Simulation summary

With the Wannier-Mott model (on r2SCAN's masses and permittivity), we obtain for LiMgAs (space group F-43m) (remark: by the Wannier-Mott model) a theoretical binding energy of the exciton that the optical gap counts of 0.03 eV.